- Pt5Ti in Cmmm, #65: HISS electronic density of states near the Fermi level (within about 0.2 eV) 0.567 states/eV per atom
- NaCl-type tin monotelluride, Mg_Sn center, 1 in 16: r2SCAN0 calculated widest band gap in the vicinity of the Fermi level 0.869 eV, calculated energy separation between the highest filled and lowest empty states 0.869 eV [experiment: undoped SnTe (NaCl type, Fm-3m): band gap 0.3 eV]
- Zn2SnGeO6 in R3, In substituting for Zn (site 2 of 2), 1 in 8: r²SCAN calculated widest band gap in the vicinity of the Fermi level 1.820 eV, calculated energy separation between the highest filled and lowest empty states 0.000 eV
- M'-type gadolinium orthotantalate, Hf_Ta center, 12.5% Hf: PBEsol calculated widest band gap in the vicinity of the Fermi level 3.356 eV, calculated energy separation between the highest filled and lowest empty states 0.000 eV